Calculated properties

* InGa₄Sb₅ (indium gallium antimonide) [#82], (1 0 0) surface plane, 19.6 Å thick film: DFT (PBEsol) electron affinity (EA) 4.1 eV
* MoTe₂ (molybdenum telluride) [#187], ultrathin sheet, N = 2 layers: r2SCAN+rVV10 IP 5.0 eV [measured: MoTe2 (P63/mmc): ionisation energy 4.9 eV ((0001) face, photoemission)]
* Al6C3N2 [R-3m], Ga substituting for Al (next to 3 C), 1 in 24: r2SCAN meta-GGA calculated occupied-unoccupied gap 0.021 eV
* Am [#139], neutral C interstitial defect, 32-atom cell, μ_i = μ_i(pure element): DFT-LDA (remark: doubtful: it includes the strain energy of another functional's geometry) E_f 1.1 eV
* UNI [#129], ultrathin sheet, N = 2 layers: rVV10 cleavage energy E_cl 0.4 J m⁻²
* Ag-In compound Ag₈In₃ [#12], (1 0 0) surface plane, 4.5 Å thick film: r2SCAN+D3(BJ)-ATM+SOC N(E) within ~0.2 eV of E_F 0.391 states/eV per atom
* In₃Ga₂Al₃N₈ (indium gallium aluminum nitride) [#35], neutral Ga monovacancy (site 1 of 2), 32-atom simulation cell: r2SCAN meta-GGA (remark: doubtful: the cell, or its vacuum, may be too small for this result) avg. 1NN radial relaxation around the defect (+ outward, − inward) 0.564 Å, maximum atomic displacement in the host lattice 0.875 Å
* Na₃Mn₂SbO₆ [#12]: HSE06 hybrid DFT calculated largest eigenvalue gap in the neighborhood of the Fermi level 2.746 eV, calculated occupied-unoccupied gap 2.746 eV, maximum site-projected spin moment 4.439 μ_B